Compound & Symmetry & Case & Theory & Formation energy from the elements [eV atom⁻¹] \\
\hline
LaNdZr$_2$O$_7$ & Imma & - & r2SCAN meta-GGA & -3.77 \\
Pr$_2$Mn$_4$Co$_{13}$ & R3m & treated as non-magnetic & r2SCAN meta-GGA & 0.41 \\
NiGe(BO$_3$)$_2$ & R-3 & - & HSE06 hybrid DFT & -2.07 \\
CrMo$_7$S$_{16}$ & P-6m2 & - & r2SCAN+rVV10 & -0.94 \\
Fe$_5$Co$_4$Ge & C2/m & - & r2SCAN meta-GGA & -0.18 \\
Gd$_6$Ni$_{12}$Si$_4$H & Im-3m & - & r2SCAN meta-GGA & -0.60 \\
Sr$_2$AgCd & Amm2 & - & r2SCAN+rVV10 & -0.28 \\
Hf$_4$CoBi$_2$ & I4/mcm & - & r2SCAN meta-GGA & -0.32 \\
TlSmTe$_2$ & R-3m & - & r2SCAN+rVV10 & -1.25 \\
SrIn2O4 & P6322 & - & r2SCAN meta-GGA & -1.87 \\
Hf$_2$ZrSnN & Cmcm & - & r2SCAN meta-GGA & -1.06 \\
BiIn$_3$Te$_3$ & Cm & - & r2SCAN+rVV10 & -0.29 \\
ordered Mg$_{0.5}$Zn$_{0.5}$O & R-3m & - & r2SCAN+rVV10 & -2.31 \\
Ag8Hg3Ge4OsTe8S8 & C2 & - & r2SCAN+rVV10 & -0.10 \\
Ba$_2$Nb$_2$O$_7$ & C2/m & - & r2SCAN meta-GGA & -3.08 \\
melilite-type Sr$_2$CuSi$_2$O$_7$ & - & - & r2SCAN meta-GGA & -2.82 \\
ordered Hf$_{0.875}$Ti$_{0.125}$O$_2$ & P2 & - & r2SCAN meta-GGA & -3.71 \\
TiNb$_4$C$_4$ & C2/m & - & r2SCAN meta-GGA & -0.75 \\
KAlTe$_2$ & I4/mcm & - & HSE06+D3 & -0.93 \\
MgCo$_7$Pd$_{24}$ & Pm-3m & - & r2SCAN meta-GGA & -0.05 \\
Ga3SiCN3 & P3m1 & - & r2SCAN meta-GGA & -0.55 \\
Zr$_3$AsTe$_3$ & P3m1 & - & r2SCAN+rVV10 & -1.13 \\
4H-BaRhO$_3$ & - & - & r2SCAN meta-GGA & -1.86 \\
Gd$_4$C$_2$I$_5$ & Immm & - & r2SCAN meta-GGA & -1.22 \\
AgMg$_2$InS$_4$ & Cm & - & r2SCAN+rVV10 & -1.08 \\
In$_3$Se$_4$ & C2/m & - & r2SCAN meta-GGA & -0.64 \\
Ag4TeSe5 & P-1 & - & r2SCAN+rVV10 & -0.04 \\
SrCaNi & P2$_1$/m & - & r2SCAN+rVV10 & -0.02 \\
NaCaSc$_3$Te$_6$ & C2 & - & r2SCAN+rVV10 & -1.51 \\
CaPtGa$_2$ & Cmcm & - & r2SCAN meta-GGA & -0.85 \\
CaGe$_2$ & P6$_3$mc & - & r2SCAN meta-GGA & -0.56 \\
Mn3Ga2O8 & C2/m & - & HSEsol & -1.96 \\